Calculated properties

Formula; Symmetry; Theory; Hole effective mass (harmonic mean over directions) [m₀]; Polycrystalline shear modulus in the Voigt-Reuss-Hill approximation [GPa]; Hill-averaged Young's modulus [GPa]; Largest normal-mode wavenumber at the simulation cell's Brillouin-zone center [cm-1]; GeS2–SiS2 mixing energy (P42/nmc endmembers as reference) [meV atom⁻¹]; ν_H
ordered Si0.25Ge0.75S2; #121; rVV10; 1.180; 17.95; 46.01; 545.1; -0.137; 0.282